{"compound": "ZnTi2Sb3", "space_group": "P-4m2, #115", "system": "gold atom occupying a zinc lattice site, 1 in every 4 substituted", "method": "MS-B86bl", "remark": "doubtful: it includes the strain energy of another functional's geometry", "energy of substitution [eV]": -0.11}
{"compound": "AuTi3H3", "space_group": "Pm-3n, #223", "system": "molybdenum atom occupying a titanium lattice site, 1 in every 12 substituted", "method": "DFT-r2SCAN", "energy of substitution [eV]": 1.30}
{"compound": "Al2In3NP4", "space_group": "Cm, #8", "system": "tin atom occupying a phosphorus lattice site (next to 1 Al and 3 In), 1 in every 12 substituted", "method": "DFT-r2SCAN", "unit-cell edge length a [angstrom]": 6.769, "b [angstrom]": 19.86, "lattice parameter c [angstrom]": 3.885, "mean distance between the dopant and its 4 nearest neighbours [angstrom]": 2.695, "change in average atomic volume [%]": 2.011}
{"compound": "Cd4S3Se", "space_group": "R3m", "system": "neutral Se vacancy (site 1 of 2), 48-atom cell", "method": "HSE12s", "theoretical width of the largest electronic gap close to EF [eV]": 1.758, "theoretical energy gap between occupied and unoccupied states [eV]": 1.758}
{"compound": "In2RuHf6", "space_group": "P-62m, #189", "system": "neutral antisite ruthenium on the hafnium sublattice (13-fold site), supercell size: 27 atoms", "method": "HISS", "N(E) within ~0.4 eV of EF [states/eV per atom]": 0.592}
{"compound": "AuTi4C2As", "space_group": "P-6m2, #187", "system": "lithium atom occupying a gold lattice site, 1 in every 4 substituted", "method": "DFT-r2SCAN", "N(E) within ~0.4 eV of EF [states/eV per atom]": 0.628}
{"compound": "plutonium(II) hydride (PuH2)", "space_group": "Fm-3m, #225", "system": "lanthanum atom occupying a plutonium lattice site, 1 in every 8 substituted", "method": "DFT (LDA)", "remark": "not the ground state", "energy of substitution [eV]": -0.70}
{"compound": "BiRh6Mg5", "space_group": "C2/m, #12", "system": "neutral magnesium-site vacancy (site 1 of 3), supercell size: 36 atoms", "method": "r2SCAN+D3(BJ)", "N(E) within ~0.4 eV of EF [states/eV per atom]": 0.419}
{"compound": "potassium hexabromoiridate (K2IrBr6)", "space_group": "C2/m, #12", "system": "(001) surface plane, 5.9 Å thick film", "method": "PBEsol+SOC", "remark": "doubtful: it includes the strain energy of another functional's geometry", "γ_surf [J m⁻²]": 0.07}
{"compound": "La2CaSe4", "space_group": "P2/m, #10", "system": "sodium atom occupying a calcium lattice site, 1 in every 4 substituted", "method": "DFT-HSE06", "remark": "doubtful: it includes the strain energy of another functional's geometry", "energy of substitution [eV]": 3.24}
{"compound": "Ca2Ag8BiSb", "space_group": "P-4m2", "method": "OFR2", "N(E) within ~0.4 eV of EF [states/eV per atom]": 0.340, "mixing enthalpy with respect to F-43m CaAg4Bi and F-43m CaAg4Sb [meV per atom]": -1.085}
{"compound": "AgSr4", "space_group": "Fdd2, #43", "method": "PET-OMat-S (machine-learned potential)", "G_VRH [GPa]": 6.22, "VRH Young's modulus [GPa]": 16.26, "Hill-averaged Poisson ratio": 0.307, "polycrystalline longitudinal sound velocity [km s⁻¹]": 2.687, "transverse elastic wave velocity in the polycrystal [km s⁻¹]": 1.417, "Debye temperature derived from elastic moduli [K]": 128.8}